Computed values

compound	space group	system	theory	remark	ν at 50% cumulative κ_L [THz]	phonon mean free path Λ corresponding to a normalized cumulative thermal conductivity of 50% [nm]
cubic BAs	F-43m	Mo on B's site, charge +1, 2 unpaired electrons, no free-carrier scattering, 1e20 defects/cm³, 300 K, relaxation-time approximation	r2SCAN + T-matrix and Boltzmann transport	this method missed its lab check on dopants that give free carriers; leaves out scattering by the defect's spin or reorientation	3.5	140
sapphire (Al2O3)	-	Ga at the Al position (Ga_{Al}), neutral, 1e20 defects/cm³, 300 K, relaxation-time approximation	PBEsol (partly with r2SCAN force constants) + T-matrix and Boltzmann transport	the same calculation in r2SCAN missed its lab check	4.3	46
MgO	-	Sc at the Mg position (Sc_{Mg}), charge +1, no free-carrier scattering, 1e20 defects/cm³, 300 K, relaxation-time approximation	PBEsol (partly with r2SCAN force constants) + T-matrix and Boltzmann transport	the same calculation in r2SCAN missed its lab check on dopants that give free carriers; the defect's scattering is probably a little low	6.1	36
GaInZnO4	R3m	Na at the Zn position (Na_{Zn}), ordered model, charge -1, no free-carrier scattering, 1e20 defects/cm³, 300 K, relaxation-time approximation	PBEsol (partly with r2SCAN force constants) + T-matrix and Boltzmann transport	the same calculation in r2SCAN missed its lab check on dopants that give free carriers; the defect's scattering is probably a little low; the change in the bonds probably reaches beyond the atoms calculated; the real, disordered material conducts heat much less well	1.6	210
4H-SiC	P63mc	Ag on C's site, 4H polytype, hexagonal (h) C site, charge +3, no free-carrier scattering, 1e20 defects/cm³, 300 K, relaxation-time approximation	r2SCAN + T-matrix and Boltzmann transport	this method missed its lab check on dopants that give free carriers; the defect's scattering is probably a little low	4.8	280
GaP	-	O interstitial (O_{i}), neutral, 1e20 defects/cm³, 300 K, relaxation-time approximation	r2SCAN + T-matrix and Boltzmann transport	this method missed its lab check; rough, as an atom is too loosely held to be harmonic	1.8	550
beta-Si3N4	-	B at the Si position (B_{Si}), charge -1, no free-carrier scattering, 1e20 defects/cm³, 300 K, relaxation-time approximation	r2SCAN + T-matrix and Boltzmann transport	this method missed its lab check on dopants that give free carriers; the defect's scattering is probably a little low; this method makes the pure crystal's conductivity far too high	4.5	310
Si	-	As interstitial (As_{i}), charge +1, no free-carrier scattering, 1e20 defects/cm³, 300 K, relaxation-time approximation	r2SCAN + T-matrix and Boltzmann transport	this method missed its lab check on dopants that give free carriers	1.1	1700
GaSb	-	B at the Sb position (B_{Sb}), charge -2, no free-carrier scattering, 1e20 defects/cm³, 300 K, relaxation-time approximation	HSE06 (partly with r2SCAN force constants) + T-matrix and Boltzmann transport	the same calculation in r2SCAN missed its lab check on dopants that give free carriers; the defect's scattering is probably a little low	1.1	620
cubic diamond (C)	-	Er on C's site, charge -1, no free-carrier scattering, 1e20 defects/cm³, 300 K, relaxation-time approximation	r2SCAN + T-matrix and Boltzmann transport	this method missed its lab check on dopants that give free carriers	13	100
baddeleyite-type HfO2	-	As at the Hf position (As_{Hf}), charge -1, no free-carrier scattering, 1e20 defects/cm³, 300 K, relaxation-time approximation	r2SCAN + T-matrix and Boltzmann transport	this method missed its lab check on dopants that give free carriers; the defect's scattering is probably a little low; the host's anharmonic force constants fit less well than usual	2.2	41
zinc-blende GeSi	F-43m	interstitial F, ordered model, charge -1, no free-carrier scattering, 1e20 defects/cm³, 300 K, relaxation-time approximation	r2SCAN + T-matrix and Boltzmann transport	this method missed its lab check on dopants that give free carriers; the real, disordered material conducts heat much less well	1.8	890